Computed values

Si, tin–nitrogen complex (Sn_Si–N_i), charge 0, spin 1/2, about Cs symmetry, nucleus: Si with 3 Si at 2.34 to 2.37 Å and 1 Sn at 2.64 Å, 5.77 Å from the atom with the most spin by PBEsol on HSE06 geometries (remark: sensitive to the k-mesh) -> local spin population from Voronoi analysis 0.066 electrons